r2SCAN meta-GGA gives BiHfSbZr (space group P3̄m1, No. 164) a volume of 25.4 Å^3/atom.

DFT (PBEsol) predicts that Al₃GeMnSiY₃ (space group P6̄, No. 174) has a volume of 18.9 Å^3/atom.

r2SCAN meta-GGA gives InY₈Zn₂ (space group C2/m, No. 12) a volume of 27.9 Å^3/atom.

DFT (PBEsol) gives Ba₃CaH₄Mg₄P₄ (space group I4mm, No. 107) a volume of 20.2 Å^3/atom.

r2SCAN meta-GGA predicts that Ag7Zn2Ga2 (space group Imm2) has a volume of 16.7 Å^3/atom.

HSE06 hybrid DFT gives BiISr₂ (space group R3̄m, No. 166) a volume of 41.5 Å^3/atom.

DFT (PBEsol) predicts that B₃Nb₂Zr₂ (space group C2/m, No. 12) has a volume of 14.6 Å^3/atom.

r²SCAN+rVV10 predicts that PtTeSe3S (space group P1) has a volume of 24.0 Å^3/atom.